Calculated properties

At the HSE06 ΔSCF on r2SCAN geometries level, V_O in rhombohedral LaAlO3 (charge 0, atom: O with 2 Al at 1.90 to 1.92 Å and 4 La at 2.55 to 2.80 Å, 2.7 Å from the defect) (remark: such values missed their lab check) shows an O 1s XPS chemical shift relative to the defect-free host of 0.01 eV.

At the r2SCAN ΔSCF on HSE06 geometries level, an O atom (bonded to 2 Si at 1.62 Å with an angle of 148°; 2.5 Å from the defect's centre; 1.0 Å into the amorphous SiO2 from the interface) at interstitial H (charge +1; 0.7 Å into the Si from the interface) in a stack of Si(111)–SiO2 interface (remark: atoms' shifts narrowly missed their lab check; one small model of the interface) shows an O 1s core-level shift relative to the same atom in the defect-free structure of 0.77 eV.

According to r2SCAN ΔSCF, C on O's site next to Zr on Si's site in alpha-quartz SiO2 in P3221 (charge +2, atom: O with 1 C at 1.27 Å and 1 Si at 1.73 Å, 1.3 Å from the defect) (remark: such values missed their lab check) has an O 1s XPS chemical shift relative to the defect-free host of 3.47 eV, an initial-state contribution to the O 1s core-level shift relative to the perfect crystal of 4.23 eV and a final-state contribution to the O 1s core-level shift relative to the perfect crystal of -0.76 eV.

At the HSE06 ΔSCF on r2SCAN geometries level, an O atom (neighbours Ga at 1.83 Å (which has 4 O), Ga at 1.91 Å (3 O), Zn at 1.95 Å (4 O); 2.62 Å from the defect) at interstitial H (charge -1; as H on metal; nearest metals Ga at 1.6 Å, Zn at 2.4 Å, Ga at 3.0 Å, Ga at 3.2 Å and Zn at 3.3 Å) in amorphous Ga-Zn-O with Ga:Zn = 1:1 (remark: not checked against measurements; a learned potential made the glass; usually not the lowest form at this charge; without the cell's charged background, about 0.2 eV higher per unit of positive charge) shows an oxygen 1s core-level binding energy minus its mean value in the film without defects of 0.03 eV.

According to r2SCAN ΔSCF on r2SCAN+rVV10 geometries, an O atom (bonded to C, and to Ir of the surface) of intact adsorbed CF3COOH on clean Ir(111) (coverage 0.98 per nm²) (remark: not checked against measurements) has an O 1s binding energy shift relative to O bonded to C in gas-phase CF3COOH (work function of the adsorbate-free surface added) of -3.66 eV, an initial-state term of ΔE_B(O 1s) relative to O attached to C in CF3COOH gas, after adding the work function Φ of the adsorbate-free surface of 0.38 eV and a core-hole screening part of the O 1s CLS relative to O bonded to C in an isolated CF3COOH molecule, with the pre-adsorption surface work function added to the binding energy of -4.04 eV.

At the PBEsol ΔSCF on r2SCAN+rVV10 geometries level, an O atom (in C5HF6O2, which has no bond to the surface; bonded to C; accepting an H bond from O; one of 2 alike) of reacted hexafluoroacetylacetone (enol) (split into C5HF6O2 (with no bond to the surface) and H (on O)) on hydroxylated α-Al2O3 (0001) facet with bridge-bonded OH at a surface concentration of 15.3/nm² (coverage 0.73 per nm²) (remark: not checked against measurements; other products may be lower) shows a core-level O 1s binding-energy shift (relative to O bonded to C in gaseous Hhfac) of -3.07 eV.

According to HSE06 ΔSCF, an O atom (bonded to 1 H at 0.98 Å, 2 Al at 1.86 to 1.97 Å and 1 Zr at 2.69 Å; bonded to the added H; 1.2 Å into the amorphous Al2O3 from the interface) at interstitial H (charge +1; 1.5 Å into the amorphous Al2O3 from the interface) in a stack of orthorhombic-phase (100) Hf0.5Zr0.5O2 on top of a-Al2O3 (remark: atoms' shifts narrowly missed their lab check; one small model of the interface; the alloy is an ordered stand-in; includes this model's interface dipole) has a core-level O 1s binding-energy shift (relative to the mean line inside the orthorhombic Hf0.5Zr0.5O2 without the defect) of 2.73 eV.

According to HSE06 ΔSCF, an O atom (bonded to 2 Si at 1.59 to 1.67 Å with an angle of 139°; 3.5 Å from the defect's centre; 0.8 Å into the amorphous SiO2 from the Si/SiO2 interface at the channel's lower face) at a Si dangling bond (backed by three Si) (charge -1; 0.4 Å into the Si from the Si/SiO2 interface at the channel's lower face) in a stack of HfO2/SiO2 (IL)/Si(001) (remark: atoms' shifts narrowly missed their lab check; one small model of the interface) has an O 1s core-level shift relative to the same atom in the defect-free structure of -0.50 eV.